DFT results

Q: What does r2SCAN give for In$_2$Zr$_2$Mg [P4/mbm]?
A: The V/N is 22.8 Å^3/atom.

Task: estimate the r2SCAN result for Na2Cd(SO4)2·2H2O [P21/c].
Answer: nearest-neighbour H–O distance 0.98 Å, nearest-neighbour S–O distance 1.47 Å, nearest-neighbour Cd–O distance 2.26 Å and nearest-neighbour Na–O distance 2.35 Å

Q: What does r2SCAN give for SrLaAuTe3 [Pnma]?
A: The r2SCAN E$_g$ w/o SOC is 1.17 eV.

Task: estimate the r2SCAN result for YRuF6 [R-3].
Answer: elastic constant C$_{15}$ -3.8 GPa

Q: What does r²SCAN + SOC give for Mg$_3$LaP$_3$ [P6$_3$/mmc]?
A: The r²SCAN energy gap with spin-orbit interaction is 1.13 eV.

Task: estimate the r2SCAN result for AlCa$_2$O$_4$ [I4/mmm] (remark: metallic, and in good metals electrons carry most of the heat).
Answer: PBEsol Wiedemann-Franz electronic thermal conductivity κ$_{el}$ at 300 K 9.1 W/(m K), B/G 2.13, longitudinal sound velocity 8.12 km/s, transverse speed of sound 4.36 km/s, average sound speed v$_{avg}$ 4.87 km/s, Debye temperature θ$_D$ 643 K and glass limit of κ$_{lat}$ 1.8 W/(m K)

Q: What does r2SCAN give for SnZrHf$_2$ [P4/mmm]?
A: The ρλ product along the least favorable axis is 14.6 ×10⁻¹⁶ Ω m².

Task: estimate the r2SCAN result for InNiMg [Fddd].
Answer: hyperbolic window width 0.00 eV and average interband ε₂ between 800 and 2500 nm 49